## Σ9 (114)[1-10] symmetric tilt grain boundary in bcc Mo, pulled along its normal at 0 K with the lateral lattice held, 36-site bicrystal 4.5 Å across at its narrowest with boundaries 14 Å apart, 450 eV cutoff, strain counted from the clean bicrystal's length, tension positive
PBEsol results
remark: not fully relaxed
axial stress at an applied strain of 14.25%: 20.3 GPa
axial stress at an applied strain of 15%: 14.4 GPa